Calculated properties

r2SCAN+rVV10 gives Cl-adsorbed Pd(110) (θ = 18.7 Cl/nm², initially adsorbate-free surface) (lateral cell area of 0.86 nm²) (remark: a rebuilt layer, which a real surface needn't reach; from a provisional projection; its electronic state is in doubt; r2SCAN+rVV10's magnetism here may be an artefact) a pre-modification mean ICOHP of intact back bonds to Pd for lifted surface Pd coordinated by 4 added Cl of -1.00 eV and a ⟨ICOHP⟩ of intact backbonds to Pd after modification (lifted surface Pd bound to 4 added Cl) of -0.52 eV.